Formula  Symmetry  Case  Theory  Density of states within about 0.4 eV of the Fermi level [states/eV per atom]
MoRu2Al  Fm-3m  Si substituting for Al, 1 in 8  DFT (PBE)  0.787